Computed values

slab model of the tetragonal ZrO2 (112) surface (P42/nmc, free-standing, 8 cation layers), Miller indices referred to a 3.6 × 3.6 × 5.2 Å cell, under +3% biaxial strain, clean surfaces; LDA on r2SCAN+rVV10 geometries (remark: not checked against measurements); energy of the equally strained crystal that it was cut from relative to the bulk monoclinic (P21/c) phase without strain: 135.3 meV per cation
a free-standing (111) film of 5 cation layers cut from polar orthorhombic (Pca21) Hf0.5Zr0.5O2, polar axis c, Hf and Zr in alternate planes, at -3% biaxial strain, bare, faces named by its polarization as cut; r2SCAN+rVV10 (remark: not checked against measurements); energy of the equally strained crystal that it was cut from relative to the bulk monoclinic (P21/c) phase without strain: 121.1 meV per cation
a free-standing (100) film of 8 cation layers cut from tetragonal (P42/nmc) HfO2, indexed on a 3.6 × 3.6 × 5.2 Å cell, at +3% biaxial strain, bare; PBEsol on r2SCAN+rVV10 geometries (remark: not checked against measurements); energy of the equally strained crystal that it was cut from relative to the bulk monoclinic (P21/c) phase without strain: 186.1 meV per cation